First-principles data

interstitial H near the Ge(001)/GeO2 interface, depth of 0.8 Å in amorphous GeO2 from interface 1, 1 O neighbor(s) in charge state +1, 1 O neighbor(s) in charge state -1 / TASK (remark: one site in one model; a metastable level in HSE06; includes a wider rearrangement of the stack; the H stays a proton, with its electrons on the stack's own atoms; the same calculation in HSE06 missed its lab check) / 0/-1 CTL with respect to the VBM of Ge: 0.25 eV
N substituting for the Ge atom at a dangling-bond site (three Ge back bonds) near the Al2O3/Ge(001) interface, 0.3 Å below the upper Al2O3/Ge(001) interface (interface 1), in the Ge / HSE06 hybrid DFT (remark: one site in one model; this method missed its lab check) / 0/-1 CTL with respect to the VBM of Ge: 0.61 eV